{"formula": "Si", "case": "Ni-Zn pair (Niᵢ–Zn_Si), charge -1, spin 1/2, about Cs symmetry, nucleus: Si with 4 Si at 2.33 to 2.36 Å, 4.52 Å from the atom with the most spin, mean of 2 alike", "xc": "hybrid DFT (HSE06)", "remark": "the isotropic part lacks core polarization", "isotropic ²⁹Si hyperfine parameter A_iso [MHz]": -27.9, "b(²⁹Si) (A∥ = a + 2b) [MHz]": -3.61}
{"formula": "α-Al2O3", "sg": "R-3c", "case": "N on O's site, net spin 1 μB at charge +2 and 0 μB at charge +1", "xc": "HSE06 + one-dimensional multiphonon theory", "remark": "the spin is unsure; such values missed their lab check badly, and real capture can be far faster", "hole capture cross section by direct multiphonon emission at 300 K for the defect in charge state +1 [cm²]": 9.8e-19, "hole capture cross section by direct multiphonon emission at 150 K for the defect in charge state +1 [cm²]": 1.2e-19, "hole capture cross section by direct multiphonon emission at 450 K for the defect in charge state +1 [cm²]": 2.6e-18, "direct multiphonon hole capture coefficient at 300 K for the defect in charge state +1 [cm³/s]": 7.8e-12, "activation energy of the hole capture cross section near 300 K for charge state +1 [eV]": 0.07}